An O atom (bonded to 1 In and 2 Ga; 3.63 Å from the defect) at interstitial H (charge +1; as a hydroxyl; nearest metals Ga at 2.3 Å, Ga at 2.4 Å, In at 2.8 Å, Ga at 3.0 Å and Ga at 3.0 Å) in amorphous In-Ga-O with In:Ga = 1:2 was studied in LAK on r²SCAN geometries (remark: such values missed their lab check; a learned potential made the glass), where its quadrupole coupling C_Q of ¹⁷O equals 3.71 MHz.

An O atom (bonded to 3 Ga; 3.82 Å from the defect) at an O vacancy (charge 0; the missing O was bonded to 1 In and 2 Ga; nearest metals Ga at 1.3 Å, In at 1.9 Å, Ga at 2.0 Å, Zn at 3.3 Å and Ga at 3.4 Å) in amorphous indium gallium zinc oxide with an atomic ratio of In:Ga:Zn = 1:4:1 was studied in LAK on r²SCAN geometries (remark: such values missed their lab check; a learned potential made the glass), where its quadrupole coupling C_Q of ¹⁷O equals 4.42 MHz.

An O atom (bonded to 2 Ga and 1 Zn; 3.38 Å from the defect) at interstitial H (charge -1; as H on metal; nearest metals Ga at 1.5 Å, Ga at 3.3 Å, Zn at 3.3 Å, Ga at 3.3 Å and Ga at 3.4 Å) in amorphous Ga-Zn-O with Ga:Zn = 2:1 was studied in LAK on r²SCAN geometries (remark: such values missed their lab check; a learned potential made the glass; usually not the lowest form at this charge; includes a lasting rearrangement of the glass), where its quadrupole coupling C_Q of ¹⁷O equals 5.25 MHz.

Within HSE06 on r²SCAN geometries, an O atom (bonded to 2 In and 1 Zn; 2.08 Å from the defect) at an O vacancy with one H 3.7 Å away (charge -1; as H on metal; the missing O was bonded to 1 In and 2 Zn; the metals nearest to the vacant site are In at 1.7 Å, Zn at 1.8 Å, Zn at 1.9 Å, Zn at 2.5 Å and Zn at 3.2 Å) in InGaZnO4 (amorphous, low density, 5.24 g/cm³) (remark: such values missed their lab check; a learned potential made the glass; metals trap two of the electrons, and in HSE06 such forms are almost never as stable as charge +1) is found to have a quadrupole coupling C_Q of ¹⁷O of 3.04 MHz.